Crystal  Symmetry  Method  Remark  Isotropic aggregate VP [km s⁻¹]  S-wave velocity of the polycrystalline material [km s⁻¹]  Debye temperature from elastic constants [K]
RhCu6Ag2  Imm2  DFT (PBEsol)  -  4.795  2.241  321.0
MnRe5Cd2Ge4  Cmmm  hybrid DFT (HSE06)  not the ground state  4.913  2.702  342.8